{"compound": "bare Co(0001) surface", "system": "surface Co atom (bonded to 9 Co, and to N of the adsorbate; 0.2 Å above the adsorbate-free surface's top heavy atom) beside intact adsorbed 1,2,4-triazole, θ = 1.19 nm⁻²", "method": "r2SCAN ΔSCF on r2SCAN+rVV10 geometries", "remark": "its lab check passed, but had no case like this; its calibration, in a metal, may not carry over; about the mean of a spin-split line", "Co 2p3/2 binding energy (referenced to the Fermi level, calibrated to one measured line) [eV]": 778.36}